Computed values

Si, boron interstitial, charge 0, spin 1/2, about Cs symmetry, nucleus: Si with 1 B at 1.98 Å and 3 Si at 2.36 to 2.52 Å, part of the defect, 1.98 Å from the atom with the most spin by DD-PBE0 on HSE06 geometries (remark: this charge is never the stable one) => spin density integrated over the atom's Voronoi cell 0.046 electrons